Calculated properties

Q: What does DD-PBE0 on HSE06 geometries give for Cu at an interstitial site (Cu_i) in α-Al2O3 (charge +3, spin 1, about S6 symmetry, nucleus: Al with 6 O at 1.80 to 1.98 Å, 2.28 Å from the atom with the most spin, mean of 2 alike)?
A: The quadrupole coupling eQVzz/h of ²⁷Al is -0.69 MHz and the net spin on the atom (in its Voronoi cell) is -0.007 electrons.